DFT-r2SCAN gives a 2D form of HfSSe [P3m1, No. 156] (2-layer) (remark: doubtful) a conduction band minimum below the vacuum level of 5.02 eV.